Computed values

At the CCSD(T)//ωB97X-D3(BJ) level, the silylation channel of the gas-phase MoF₅ + SiH₂Cl₂ reaction leading to Mo(SiHCl₂)F₄ + HF (remark: not checked against measurements; its basis overbinds saddles with such heavy atoms, so the barrier is probably too low) shows an enthalpy barrier at 298 K with respect to the free reactants on the doublet potential energy surface of 146.1 kJ mol⁻¹. At the CCSD(T)//ωB97X-D3(BJ) level, the gas-phase protolysis WCl5 + HBr → WBrCl4 + HCl (remark: the same calculation in ωB97M-V missed its lab check on activation energies; strong spin-orbit coupling is left out; its basis overbinds saddles with such heavy atoms, so the barrier is probably too low) shows an enthalpy barrier at 298 K with respect to the free reactants on the doublet potential energy surface of 6.0 kJ mol⁻¹.